{"formula": "Rh5Bi8 (100)", "sg": "P-1, triclinic", "xc": "r²SCAN", "adsorption energy of whole CH4 in r2SCAN [eV]": -0.32}
{"formula": "SnIr2Te2S", "sg": "P21", "case": "(001) surface", "xc": "r²SCAN", "adsorption energy of whole CH4 in r2SCAN [eV]": -0.16}
{"formula": "IrPt6CuSi4 (111)", "sg": "P-43m, cubic", "xc": "r²SCAN", "adsorption energy of whole CH4 in r2SCAN [eV]": -0.16}
{"formula": "Mg14Rh6IrCu21", "sg": "P-1", "case": "(111) surface", "xc": "r²SCAN", "adsorption energy of whole CH4 in r2SCAN [eV]": -0.12}
{"formula": "Y2ThRu", "sg": "Pnma", "case": "(010) surface", "xc": "r²SCAN", "adsorption energy of whole CH4 in r2SCAN [eV]": -0.15}
{"formula": "Sr2NF (101)", "sg": "Pnma, orthorhombic", "xc": "r²SCAN", "adsorption energy of whole CH4 in r2SCAN [eV]": -0.15}
{"formula": "LiAlSi3O8 (001)", "sg": "P-1, triclinic", "xc": "r²SCAN", "adsorption energy of whole CH4 in r2SCAN [eV]": -0.58}
{"formula": "CaPt2As (201)", "sg": "Pnma, orthorhombic", "xc": "r²SCAN", "adsorption energy of whole CH4 in r2SCAN [eV]": -0.22}
{"formula": "HfMo2O6 (11-1)", "sg": "P2_1/c, monoclinic", "xc": "r²SCAN", "adsorption energy of whole CH4 in r2SCAN [eV]": -0.47}
{"formula": "Mg2Hf5O12 (100)", "sg": "P-1, triclinic", "xc": "r²SCAN", "adsorption energy of whole CH4 in r2SCAN [eV]": -0.14}
{"formula": "HfTaC2 (10-14)", "sg": "R-3m, rhombohedral", "xc": "r²SCAN", "adsorption energy of whole CH4 in r2SCAN [eV]": -0.15}
{"formula": "LiRhSi2O6", "sg": "C2/c", "case": "(110) surface", "xc": "r²SCAN", "adsorption energy of whole CH4 in r2SCAN [eV]": -0.31}